DFT results

According to r2SCAN, Pt2Ga (Pmma, No. 51) has an Im ε_inter at ħω = 3 eV of 16 and an Im ε_inter at ħω = 5 eV of 8.1.

According to HSE06, KNa5H6 (C2/m, No. 12) has a calculated direct gap Eg^dir of 4.56 eV and a calculated band gap with SOC of 4.47 eV.

According to r2SCAN, Zr3PtS (Cmcm) (remark: metallic, and in good metals electrons carry most of the heat) has a B/G of 2.58, a longitudinal wave speed cL of 5.05 km/s, a vt of 2.55 km/s, an average speed of sound of 2.86 km/s, a TD of 315 K and a κ_min of 0.77 W/m-K.

According to r2SCAN, Na3PaO4 (Cmmm, No. 65) has an E_hull of 21 meV per atom, an atomization energy per atom of 5.33 eV atom⁻¹, a ρ of 5.45 g/cm3 and a DFT+SOC formation energy of -2.724 eV atom⁻¹.